DFT results

GdIrGe2 (gadolinium iridium germanide) (Immm, No. 71) by r2SCAN => number of electrons in occupied 5d states per Gd atom 2.2, E_F-referenced center of mass of the occupied Gd 5d partial DOS -2.90 eV, number of electrons in occupied 4f states per Gd atom 7.1, E_F-referenced center of mass of the occupied Gd 4f partial DOS -5.25 eV, number of electrons in occupied 5d states per Ir atom 8.1, E_F-referenced center of mass of the occupied Ir 5d partial DOS -3.08 eV
YCuTe2 (yttrium copper telluride) (P2/m, No. 10) by r²SCAN+rVV10 shifted to the HSE06 gap => theoretical onset energy in excess of the band gap E_g 0.63 eV, direct-transition absorption onset at α = 10 × 10⁴ cm⁻¹ 1.99 eV, direct-transition absorption coefficient α(589 nm) 18 per μm, ideal solar cell efficiency for a 0.5 μm thick absorber with direct absorption only 13.4 %
Sr2AlGe2 (strontium aluminum germanide) (C2/m, No. 12) by r2SCAN => elastic tensor component C46 -3.9 GPa
SrRh4As2 (strontium rhodium arsenide) (P4_2/mnm, No. 136) by r2SCAN => plasma frequency ω_p 3.88 eV, r.m.s. Fermi speed 4.23 ×10⁵ m/s, ρ_0 × λ 14.3 ×10⁻¹⁶ Ω m², minimum unscreened plasma frequency 2.78 eV, max. plasma freq. 5.44 eV, product of bulk resistivity and mean free path (ρ_0λ) along the optimal axis 7.29 ×10⁻¹⁶ Ω m²